Computed values

formula & case & theory & remark & result \\
\hline
clean (100) surface of silicon with p(2×2) ordering of buckled dimers & C atom (in C5H5Mg; bonded to H, 2 C and Mg; one of 5 alike) of the adsorbed product of the step MgCp2 → Mg(C5H5)* + C5H5*, surface coverage 0.85 nm⁻² & r2SCAN+rVV10 & the product may have lower forms & C-H bond distance 1.08 Å; d(C–C) 1.42 Å; C-Mg bond distance 2.33 Å; z coordinate relative to the highest non-hydrogen atom of the slab without adsorbate 3.3 Å \\
hydroxylated monoclinic HfO$_2$ ($\bar{1}$11) facet with 2.3 terminal OH and 2.3 μ-OH groups per nm² & C atom (bonded to 3 H and C; one of 12 alike) of intact adsorbed Hf(OtBu)4, surface coverage 0.57 nm⁻² & r2SCAN+rVV10 & - & C-H bond distance 1.09 Å; d(C–C) 1.52 Å; z coordinate relative to the highest non-hydrogen atom of the slab without adsorbate 1.7 Å \\
ruthenium (0001) bearing a complete H adlayer in the fcc positions & C atom (bonded to 2 H, N and C; one of 2 alike) of intact adsorbed SiH3(NEt2), surface coverage 0.99 nm⁻² & r2SCAN+rVV10 & - & C-H bond distance 1.09 Å; C-N bond distance 1.47 Å; d(C–C) 1.52 Å; z coordinate relative to the highest non-hydrogen atom of the slab without adsorbate 3.5 Å \\
W(110) surface with a 1/2 ML (2×1) oxygen overlayer in threefold sites & C atom (in C3H9Si; bonded to 3 H and Si; one of 3 alike) of the adsorbed product of the step SiMe3(NMe2) → SiMe3* + NMe2*, surface coverage 0.88 nm⁻² & r2SCAN+rVV10 & the product may have lower forms & C-H bond distance 1.09 Å; C-Si bond distance 1.86 Å; z coordinate relative to the highest non-hydrogen atom of the slab without adsorbate 2.7 Å \\
bare TiN(100) & C atom (bonded to H, 2 C and Hf; one of 10 alike) of intact adsorbed HfCp2Cl2, coverage 0.86 per nm² & r2SCAN+rVV10 & - & C-H bond distance 1.08 Å; C-C bond length (min) 1.41 Å; longest C–C bond length 1.42 Å; C-Hf bond distance 2.49 Å; z coordinate relative to the highest non-hydrogen atom of the slab without adsorbate 5.4 Å \\
fluorinated bixbyite Y$_2$O$_3$(111) with a bridging fluorine density of 3.1 × 10¹⁴ cm⁻² & C atom (in C5H7O2; bonded to 3 H and C; one of 2 alike) of reacted acetylacetone (enol) (split into C5H7O2 (on Y) and H (on O)), surface coverage 0.52 nm⁻² & r2SCAN+rVV10 & other products may be lower & C-H bond distance 1.09 Å; d(C–C) 1.50 Å; z coordinate relative to the highest non-hydrogen atom of the slab without adsorbate 3.0 Å \\
bare Al(111) & C atom (bonded to 3 H and C; one of 2 alike) of intact adsorbed AlMe2(OiPr), coverage 0.91 per nm² & r2SCAN+rVV10 & - & C-H bond distance 1.09 Å; d(C–C) 1.51 Å; z coordinate relative to the highest non-hydrogen atom of the slab without adsorbate 3.9 Å \\
bare Cu(111) & C atom (bonded to H, 2 C and Ir; one of 5 alike) of intact adsorbed (1,3-cyclohexadiene)(methylcyclopentadienyl)iridium, coverage 0.67 per nm² & r2SCAN+rVV10 & partly dissociated, with a bond stretched by over 18% & C-H bond distance 1.09 Å; C-C bond length (min) 1.44 Å; longest C–C bond length 1.51 Å; C-Ir bond distance 2.16 Å; z coordinate relative to the highest non-hydrogen atom of the slab without adsorbate 3.6 Å \\